## Li8Se3SO16 (P2)
HSE06 results
formation energy per atom: -1.55 eV/atom

## Ti3CoPt2Si3 (P3m1, No. 156)
MACE-MPA-0 (machine-learned potential) results
volume per atom: 16.5 Å^3/atom

## Zr3Ti3Ir2 (R32)
r²SCAN+rVV10 results
volume per atom: 17.6 Å^3/atom

## Nb5Bi (Cmmm, No. 65)
r2SCAN results
lattice parameter a: 4.642 Å
lattice parameter b: 13.85 Å
unit cell dimension c: 3.542 Å
D_calc: 9.820 g/cm³
mean nearest-neighbour distance: 2.866 Å

## KHBr2 (I4/mcm, No. 140)
optB88-vdW results
directionally averaged hole effective mass (harmonic mean): 0.981 m_e
VRH shear modulus G: 8.73 GPa
Hill-averaged Young's modulus: 22.91 GPa
c11: 37.48 GPa
c12: 20.73 GPa

## B4N2PAs (Cm, No. 8)
r2SCAN results
density of electronic states g(E) within roughly 0.2 eV on either side of the Fermi level: 0.131 states/eV per atom

## TiWCo5NiAl4 (Pmmm, No. 47)
MACE-MPA-0 (machine-learned potential) results
formation energy per atom: -0.42 eV/atom

## Ba2UMnS6 (Fm-3m, No. 225), +1.5% uniaxial strain along [110], other dimensions held
HSE06 results
net magnetization: 0.50 μB per atom